First-principles data

harmonic transition-state theory on RPBE//rev-vdW-DF2 run on the reaction Si2H6* → SiH3SiH2* + H* on Ru(10-15) precovered with 2.4 Me-amd per nm², 1.69 nm² cell, Me-amd: N,N'-dimethylacetamidinate (remark: any barrier to entering the layer is left out) finished: log10(sr) at 300 °C, with sr the reactive sticking coefficient without blocking by the layer = 0.0
harmonic transition-state theory on r2SCAN+rVV10//rev-vdW-DF2 run on the reaction CH3OH* → CH3O* + H* on Ir(111) precovered with 9.7 O per nm², 1.03 nm² cell (remark: the same calculation in rev-vdW-DF2 missed its lab check on clean surfaces' barriers; the barrier may be too high, as the path starts above the reactants' lowest state; the layer rearranges into a higher form than its reference, and a lower one may exist; the search may have missed a lower arrangement of the layer) finished: log10(sr) at 300 °C, with sr the reactive sticking coefficient without blocking by the layer = -8.8